Calculated properties

hexagonal boron nitride, N_B, at the measured lattice, charge -1, spin 1/2, about Cs symmetry, nucleus: B with 3 N at 1.44 to 1.46 Å, 4.45 Å from the atom with the most spin, mean of 2 alike
functional: HSE06 hybrid DFT
remark: a lower, rearranged state exists; in a test radical the isotropic part was over 25% off the all-electron value
smallest-magnitude ¹¹B A-tensor principal component: 1.25 MHz
principal ¹¹B hyperfine coupling constant with the second-largest absolute value: 1.28 MHz
principal ¹¹B hyperfine coupling constant with the largest absolute value: 2.41 MHz
core-polarization contribution to the ¹¹B isotropic hyperfine coupling constant: -0.13 MHz